Computed values

| Formula | Space group | System | Theory | Result |
|---|---|---|---|---|
| rhombohedral MgCaC₂N₄ | No. 166 | - | HSE06 | calculated smallest direct gap 5.188 eV; hole mass (harmonic mean over directions) 1.043 m_e |
| trigonal Al₅GaAs₄Sb₂ | No. 156 | +5.4% shear strain between [0001] and [1-100] | HSEsol | calculated smallest direct gap 0.530 eV |
| rhombohedral Al₆NAs₅ | No. 146 | - | HSE06 | calculated smallest direct gap 1.241 eV; shear modulus (Hill average) 49.20 GPa; Young's modulus (Hill average) 124.2 GPa; elastic constant C11 159.8 GPa; elastic constant C12 59.68 GPa; elastic constant C13 40.80 GPa |
| monoclinic Bi₄Te₄SeS | No. 10 | -1.5% uniaxial strain along [010] | GW (G₀W₀@r2SCAN) | calculated smallest direct gap 0.754 eV |